Within DFT-PBEsol, ZrHfO4 (space group P4/mmm) (on the lattice of ZrTiO4) is found to have a mean NN distance of 2.133 Å and an average nearest-neighbor distance at the 8-coordinate Hf site of 2.131 Å.